{"formula": "Ta7O15", "sg": "I-4m2", "xc": "r²SCAN+rVV10", "smallest eigenvalue of the plasma frequency tensor [eV]": 0.20, "solar absorptance αs (flat surface) [%]": 50, "−Re(ε)/Im(ε) at a wavelength of 633 nm": 0.00, "R at 633 nm [%]": 55, "daylight transmittance at a film thickness of 10 nm [%]": 86, "polarization contrast in reflectance at 633 nm [points]": 50}
{"formula": "KNaCu5P3", "sg": "R3m", "xc": "r²SCAN+rVV10", "smallest eigenvalue of the plasma frequency tensor [eV]": 0.14, "solar absorptance αs (flat surface) [%]": 55, "−Re(ε)/Im(ε) at a wavelength of 633 nm": 0.00, "R at 633 nm [%]": 30}
{"formula": "Hg2ZrCl5", "sg": "I4/m", "xc": "r²SCAN+D4", "smallest eigenvalue of the plasma frequency tensor [eV]": 0.16, "−Re(ε)/Im(ε) at a wavelength of 633 nm": 0.00, "R at 633 nm [%]": 14, "solar absorptance αs (flat surface) [%]": 76}
{"formula": "BaOs2B2", "sg": "I4/mmm", "case": "wavelength: 633, thickness: 10", "xc": "DFT-PBEsol", "smallest eigenvalue of the plasma frequency tensor [eV]": 1.08, "ratio of the two largest principal plasma energies (smaller/larger)": 1, "R at 633 nm [%]": 36, "−Re(ε)/Im(ε) at a wavelength of 633 nm": 0.00, "color coordinate L*": 66, "a*": 1}
{"formula": "KOs2O6", "sg": "P-1", "xc": "DFT-r2SCAN", "smallest eigenvalue of the plasma frequency tensor [eV]": 1.48, "solar absorptance αs (flat surface) [%]": 56, "−Re(ε)/Im(ε) at a wavelength of 633 nm": 0.17, "R at 633 nm [%]": 42, "daylight transmittance at a film thickness of 10 nm [%]": 66, "polarization contrast in reflectance at 633 nm [points]": 34}
{"formula": "NaLi2Ni2N2", "sg": "Cmmm", "xc": "r²SCAN+rVV10", "smallest eigenvalue of the plasma frequency tensor [eV]": 1.25, "solar absorptance αs (flat surface) [%]": 56, "−Re(ε)/Im(ε) at a wavelength of 633 nm": 0.54, "R at 633 nm [%]": 43, "daylight transmittance at a film thickness of 10 nm [%]": 71, "polarization contrast in reflectance at 633 nm [points]": 73}
{"formula": "Mg2Zr2S5", "sg": "P-3m1", "case": "wavelength: 633, thickness: 10", "xc": "DFT-PBE", "smallest eigenvalue of the plasma frequency tensor [eV]": 0.78, "R at 633 nm [%]": 19, "−Re(ε)/Im(ε) at a wavelength of 633 nm": 0.00, "color coordinate L*": 56, "a*": 0.00, "b* (yellowness/blueness)": -17}
{"formula": "YTe", "sg": "Pm-3m", "case": "wavelength: 532, thickness: 10", "xc": "DFT-PBEsol", "smallest eigenvalue of the plasma frequency tensor [eV]": 4.31, "R at 532 nm [%]": 35, "−Re(ε)/Im(ε) at a wavelength of 532 nm": 0.00, "color coordinate L*": 65, "a*": -1, "b* (yellowness/blueness)": -2}
{"formula": "Ba2Cd", "sg": "I4/mmm", "case": "wavelength: 633, thickness: 10", "xc": "DFT-r2SCAN", "smallest eigenvalue of the plasma frequency tensor [eV]": 3.08, "R at 633 nm [%]": 58, "−Re(ε)/Im(ε) at a wavelength of 633 nm": 0.72, "color coordinate L*": 77, "a*": 3, "b* (yellowness/blueness)": 4}
{"formula": "CaLuBe2B2", "sg": "P-6m2", "xc": "DFT-r2SCAN", "smallest eigenvalue of the plasma frequency tensor [eV]": 1.68, "solar absorptance αs (flat surface) [%]": 36, "−Re(ε)/Im(ε) at a wavelength of 633 nm": 0.68, "R at 633 nm [%]": 65}
{"formula": "PdTe5", "sg": "P-3m1", "case": "wavelength: 532, thickness: 10", "xc": "DFT-PBEsol", "smallest eigenvalue of the plasma frequency tensor [eV]": 5.02, "R at 532 nm [%]": 83, "−Re(ε)/Im(ε) at a wavelength of 532 nm": 1.97, "color coordinate L*": 93, "a*": 0.00, "b* (yellowness/blueness)": 1}
{"formula": "CaMgPb2", "sg": "P4/mmm", "case": "wavelength: 532, thickness: 10", "xc": "DFT-PBEsol", "smallest eigenvalue of the plasma frequency tensor [eV]": 6.32, "ratio of the two largest principal plasma energies (smaller/larger)": 1, "R at 532 nm [%]": 63, "−Re(ε)/Im(ε) at a wavelength of 532 nm": 0.82, "color coordinate L*": 85, "a*": 3}